First-principles data

| crystal | space group | case | functional | remark | result |
|---|---|---|---|---|---|
| AuHfTi2 | P4/mmm, tetragonal | on the lattice of HfZr2Au | r2SCAN | without LO-TO splitting | maximum zone-center phonon frequency (no LO-TO splitting) 179 cm⁻¹ |
| Al5AsP4 | Imm2, orthorhombic | - | r2SCAN | - | volume per atom 21 Å3/atom |
| Bi2GaIn | R3m, rhombohedral | - | PBEsol | - | minimum optical phonon frequency ω_min at the Γ point (imaginary modes negative) 24.18 cm⁻¹ |
| NaAlSe2 | C2 | - | r2SCAN | - | static dielectric constant κ 4 |